With DD-r²SCANH with spin-orbit coupling, we obtain for BaY2O4 (Pnma) an energy by which the lowest direct gap exceeds the band gap with the DD-r2SCANH functional of 0.00 eV.
Calculations on MgCs2I4 (I4/mmm) with DD-r²SCANH with spin-orbit coupling yield an energy by which the lowest direct gap exceeds the band gap with the DD-r2SCANH functional of 0.14 eV.
Calculations on ZrSnN2 (R3m) with DD-r²SCANH with spin-orbit coupling yield an energy by which the lowest direct gap exceeds the band gap with the DD-r2SCANH functional of 0.78 eV.
Calculations on AcBr2Cl (Cmcm) with DD-r²SCANH with spin-orbit coupling yield an energy by which the lowest direct gap exceeds the band gap with the DD-r2SCANH functional of 0.21 eV.